{"formula": "CsAg2BrCl2", "sg": "Cmcm", "xc": "SevenNet-l3i5 (machine-learned potential)", "volume [Å³ per atom]": 35}